First-principles data

Be2GeTiP4 (I-4), at the lattice parameters of Be2GeSiP4
functional: r2SCAN meta-GGA
theoretical band gap E_g: 0.9 eV